Calculated properties

r²SCAN run on BFeY [P4/nmm] finished: electronic density of states near the Fermi level (within about 0.2 eV) = 0.710 states/eV per atom, spin polarization near the Fermi level = -42.07 %, largest atomic spin magnetic moment = 1.255 μB
r²SCAN run on Cu3MgZn2 (10-10) surface [P6_3/mmc], film 3.6 angstroms in thickness (remark: doubtful) finished: electronic density of states near the Fermi level (within about 0.2 eV) = 0.306 states/eV per atom
r²SCAN run on HfNiPd (110) surface [I4mm], film 11.6 angstroms in thickness finished: electronic density of states near the Fermi level (within about 0.2 eV) = 0.549 states/eV per atom
HSE run on Al6Co5Ni (100) surface [P2/m], film 6.0 angstroms in thickness finished: electronic density of states near the Fermi level (within about 0.2 eV) = 0.392 states/eV per atom
WC run on AlRu4Ta2Ti (11-20) surface [R-3m], film 6.5 angstroms in thickness finished: electronic density of states near the Fermi level (within about 0.2 eV) = 0.789 states/eV per atom
HSE run on Y3AlSe2, (001) film, about 13 Å thick (on the ordered crystal's own axes), with Lu for the outermost Y finished: electronic density of states near the Fermi level (within about 0.2 eV) = 0.146 states/eV per atom
DFT-LDA run on Au3La3Y2, (001)-oriented film, ~11 Å thick, indexed on the ordered crystal's axes finished: electronic density of states near the Fermi level (within about 0.2 eV) = 1.442 states/eV per atom
MS1 run on YNbSn [P4/nmm], (100) surface, 10.4 Å film (remark: doubtful) finished: electronic density of states near the Fermi level (within about 0.2 eV) = 0.825 states/eV per atom